Calculated properties

[ensemble Monte Carlo (on r²SCAN's valleys corrected by HSE06)] magnesium nitride (Mg3N2) (R-3c), bands: hse06, direction: fastest, kelvin: 600, field: 100, length: 50: transient electron drift velocity averaged over the initial 50 nm at 100 kV/cm and 600 K = 1.55 10⁷ cm/s, electron drift mobility in the field direction from Monte Carlo simulation at 600 K = 240 cm² V⁻¹ s⁻¹